Simulation summary

wurtzite GaN co-doped with Sr (8.33% of cation sites) and Sn (8.33% of cation sites), stress-free, one quasi-random Ga40Sr4Sn4N48 cell | PBEsol (remark: the same calculation in r2SCAN+rVV10 missed its lab check) | ε∞ (E ⊥ c): 6.48 | high-frequency dielectric constant parallel to the c axis: 6.68